Within r2SCAN + transition-state theory, hydrogen interstitial (H_i) in amorphous In-Mg oxide with In:Mg = 5:1 (mean across samples) (remark: a learned potential made the glass; the activation energy is too high, to judge by measurements on In-Ga-Zn oxides) is found to have a log₁₀(D / cm² s⁻¹) at 100 °C for EF = E_CBM, including trapping at q = -1 of -18.1, a log₁₀(D / cm² s⁻¹) at 200 °C for EF = E_CBM, including trapping at q = -1 of -14.6, a log₁₀(D / cm² s⁻¹) at 300 °C for EF = E_CBM, including trapping at q = -1 of -12.3 and a log₁₀(D / cm² s⁻¹) at 400 °C for EF = E_CBM, including trapping at q = -1 of -10.8.
Within DD-PBE0 + transition-state theory with r2SCAN prefactors, hydrogen interstitial (H_i) in amorphous In-Ge oxide with In:Ge = 5:1 (number of atoms: 155, sample index: 4) (remark: a learned potential made the glass; the activation energy is too high, to judge by measurements on In-Ga-Zn oxides) is found to have a log10 of the defect diffusion coefficient in cm²/s for charge state +1 at 100 °C of -17.0, a log10 of the defect diffusion coefficient in cm²/s for charge state +1 at 200 °C of -13.8, a log10 of the defect diffusion coefficient in cm²/s for charge state +1 at 300 °C of -11.7 and a log10 of the defect diffusion coefficient in cm²/s for charge state +1 at 400 °C of -10.2.
Within HISS + transition-state theory with r2SCAN prefactors, interstitial H in amorphous In-Si oxide (In:Si = 14:1) (152-atom sample no. 5) (remark: a learned potential made the glass; the activation energy is too high, to judge by measurements on In-Ga-Zn oxides) is found to have a log10 of the defect diffusion coefficient in cm²/s for charge state +1 at 100 °C of -20.4, a log10 of the defect diffusion coefficient in cm²/s for charge state +1 at 200 °C of -16.4, a log10 of the defect diffusion coefficient in cm²/s for charge state +1 at 300 °C of -13.9 and a log10 of the defect diffusion coefficient in cm²/s for charge state +1 at 400 °C of -12.1.
interstitial H in amorphous In-Ga oxide (In:Ga = 1:5) (180-atom sample no. 2) was studied in DD-PBE0 + transition-state theory with r2SCAN prefactors (remark: a learned potential made the glass; the activation energy is too high, to judge by measurements), where its log10 of the defect diffusion coefficient in cm²/s for charge state +1 at 200 °C equals -15.1, its log10 of the defect diffusion coefficient in cm²/s for charge state +1 at 300 °C equals -12.8 and its log10 of the defect diffusion coefficient in cm²/s for charge state +1 at 400 °C equals -11.1.
hydrogen interstitial (H_i) in amorphous In-Ti oxide with In:Ti = 5:1 (mean across samples) was studied in HSE06 (relaxed in HSE06) + transition-state theory with r2SCAN prefactors (remark: a learned potential made the glass; the activation energy is too high, to judge by measurements on In-Ga-Zn oxides), where its log₁₀(D / cm² s⁻¹) at 100 °C for EF = E_CBM, including trapping at q = -1 equals -18.4, its log₁₀(D / cm² s⁻¹) at 200 °C for EF = E_CBM, including trapping at q = -1 equals -14.7, its log₁₀(D / cm² s⁻¹) at 300 °C for EF = E_CBM, including trapping at q = -1 equals -12.4 and its log₁₀(D / cm² s⁻¹) at 400 °C for EF = E_CBM, including trapping at q = -1 equals -10.7.
Within DD-PBE0 + transition-state theory with r2SCAN prefactors, hydrogen interstitial (H_i) in amorphous Sn-Zn oxide with Sn:Zn = 1:1 (number of atoms: 155, sample index: 5) (remark: a learned potential made the glass; the activation energy is too high, to judge by measurements on In-Ga-Zn oxides) is found to have a log10 of the defect diffusion coefficient in cm²/s for charge state +1 at 100 °C of -17.7, a log10 of the defect diffusion coefficient in cm²/s for charge state +1 at 200 °C of -14.4, a log10 of the defect diffusion coefficient in cm²/s for charge state +1 at 300 °C of -12.2 and a log10 of the defect diffusion coefficient in cm²/s for charge state +1 at 400 °C of -10.6.
interstitial H in amorphous In2O3 (in cells of 150 atoms) (mean over samples) was studied in HSE06 (relaxed in HSE06) + transition-state theory with r2SCAN prefactors (remark: a learned potential made the glass; the activation energy is too high, to judge by measurements on In-Ga-Zn oxides), where its log₁₀(D / cm² s⁻¹) at 100 °C for EF = E_CBM, including trapping at q = -1 equals -18.3, its log₁₀(D / cm² s⁻¹) at 200 °C for EF = E_CBM, including trapping at q = -1 equals -14.7, its log₁₀(D / cm² s⁻¹) at 300 °C for EF = E_CBM, including trapping at q = -1 equals -12.3 and its log₁₀(D / cm² s⁻¹) at 400 °C for EF = E_CBM, including trapping at q = -1 equals -10.7.
hydrogen interstitial (H_i) in amorphous Sn-Zn oxide with Sn:Zn = 1:2 (number of atoms: 154, sample index: 5) was studied in HSE06 + transition-state theory with r2SCAN prefactors (remark: a learned potential made the glass; the activation energy is too high, to judge by measurements on In-Ga-Zn oxides), where its log₁₀(D / cm² s⁻¹) at 100 °C for EF = E_CBM, including trapping at q = -1 equals -15.5, its log₁₀(D / cm² s⁻¹) at 200 °C for EF = E_CBM, including trapping at q = -1 equals -12.5, its log₁₀(D / cm² s⁻¹) at 300 °C for EF = E_CBM, including trapping at q = -1 equals -10.6 and its log₁₀(D / cm² s⁻¹) at 400 °C for EF = E_CBM, including trapping at q = -1 equals -9.2.
hydrogen interstitial in melt-quenched amorphous InGaZnO4 (3 K/ps) (number of atoms: 168, sample index: 6) was studied in HSE06 + transition-state theory with r2SCAN prefactors (remark: a learned potential made the glass; the activation energy is too high, to judge by measurements), where its log10 of the defect diffusion coefficient in cm²/s for charge state +1 at 100 °C equals -19.2, its log10 of the defect diffusion coefficient in cm²/s for charge state +1 at 200 °C equals -15.4, its log10 of the defect diffusion coefficient in cm²/s for charge state +1 at 300 °C equals -13.0 and its log10 of the defect diffusion coefficient in cm²/s for charge state +1 at 400 °C equals -11.3.
interstitial H in amorphous In-Hf-Zn oxide (In:Hf:Zn = 3:1:2) (145-atom sample no. 1) was studied in r2SCAN + transition-state theory (remark: a learned potential made the glass; the activation energy is too high, to judge by measurements on In-Ga-Zn oxides), where its log10 of the defect diffusion coefficient in cm²/s for charge state +1 at 100 °C equals -16.6, its log10 of the defect diffusion coefficient in cm²/s for charge state +1 at 200 °C equals -13.5, its log10 of the defect diffusion coefficient in cm²/s for charge state +1 at 300 °C equals -11.5 and its log10 of the defect diffusion coefficient in cm²/s for charge state +1 at 400 °C equals -10.1.
interstitial H in amorphous In-W-Zn oxide (In:W:Zn = 3:1:2) (155-atom sample no. 1) was studied in DD-PBE0 + transition-state theory with r2SCAN prefactors (remark: a learned potential made the glass; the activation energy is too high, to judge by measurements on In-Ga-Zn oxides), where its log₁₀(D / cm² s⁻¹) at 100 °C for EF = E_CBM, including trapping at q = -1 equals -23.6, its log₁₀(D / cm² s⁻¹) at 200 °C for EF = E_CBM, including trapping at q = -1 equals -18.7, its log₁₀(D / cm² s⁻¹) at 300 °C for EF = E_CBM, including trapping at q = -1 equals -15.6 and its log₁₀(D / cm² s⁻¹) at 400 °C for EF = E_CBM, including trapping at q = -1 equals -13.4.
Within r2SCAN + transition-state theory, hydrogen interstitial (H_i) in amorphous SnO2 (number of atoms: 156, sample index: 3) (remark: a learned potential made the glass; the activation energy is too high, to judge by measurements on In-Ga-Zn oxides) is found to have a log10 of the defect diffusion coefficient in cm²/s for charge state +1 at 100 °C of -17.8, a log10 of the defect diffusion coefficient in cm²/s for charge state +1 at 200 °C of -14.6, a log10 of the defect diffusion coefficient in cm²/s for charge state +1 at 300 °C of -12.5 and a log10 of the defect diffusion coefficient in cm²/s for charge state +1 at 400 °C of -11.1.
interstitial H in amorphous In-Ga-Zn oxide (In:Ga:Zn = 10:1:1) (mean over samples) was studied in HISS + transition-state theory with r2SCAN prefactors (remark: a learned potential made the glass; the activation energy is too high, to judge by measurements), where its log₁₀(D / cm² s⁻¹) at 100 °C for EF = E_CBM, including trapping at q = -1 equals -21.4, its log₁₀(D / cm² s⁻¹) at 200 °C for EF = E_CBM, including trapping at q = -1 equals -17.1, its log₁₀(D / cm² s⁻¹) at 300 °C for EF = E_CBM, including trapping at q = -1 equals -14.3 and its log₁₀(D / cm² s⁻¹) at 400 °C for EF = E_CBM, including trapping at q = -1 equals -12.3.
hydrogen interstitial defect in amorphous In-Si-Zn oxide of metal composition In:Si:Zn = 3:1:2 (number of atoms: 145, sample index: 6) was studied in HSE06 (relaxed in HSE06) + transition-state theory with r2SCAN prefactors (remark: a learned potential made the glass; the activation energy is too high, to judge by measurements on In-Ga-Zn oxides), where its log₁₀(D / cm² s⁻¹) at 100 °C for EF = E_CBM, including trapping at q = -1 equals -16.1, its log₁₀(D / cm² s⁻¹) at 200 °C for EF = E_CBM, including trapping at q = -1 equals -13.1, its log₁₀(D / cm² s⁻¹) at 300 °C for EF = E_CBM, including trapping at q = -1 equals -11.1 and its log₁₀(D / cm² s⁻¹) at 400 °C for EF = E_CBM, including trapping at q = -1 equals -9.8.
Within HISS + transition-state theory with r2SCAN prefactors, interstitial H in amorphous In-Ga-Zn oxide (In:Ga:Zn = 2:3:1) (174-atom sample no. 6) (remark: a learned potential made the glass; the activation energy is too high, to judge by measurements) is found to have a log₁₀(D / cm² s⁻¹) at 100 °C for EF = E_CBM, including trapping at q = -1 of -23.2, a log₁₀(D / cm² s⁻¹) at 200 °C for EF = E_CBM, including trapping at q = -1 of -18.7, a log₁₀(D / cm² s⁻¹) at 300 °C for EF = E_CBM, including trapping at q = -1 of -15.7 and a log₁₀(D / cm² s⁻¹) at 400 °C for EF = E_CBM, including trapping at q = -1 of -13.6.
hydrogen interstitial defect in amorphous In-Al-Zn oxide of metal composition In:Al:Zn = 3:1:2 (number of atoms: 154, sample index: 1) was studied in HISS + transition-state theory with r2SCAN prefactors (remark: a learned potential made the glass; the activation energy is too high, to judge by measurements on In-Ga-Zn oxides), where its log10 of the defect diffusion coefficient in cm²/s for charge state +1 at 100 °C equals -20.0, its log10 of the defect diffusion coefficient in cm²/s for charge state +1 at 200 °C equals -16.0, its log10 of the defect diffusion coefficient in cm²/s for charge state +1 at 300 °C equals -13.3 and its log10 of the defect diffusion coefficient in cm²/s for charge state +1 at 400 °C equals -11.4.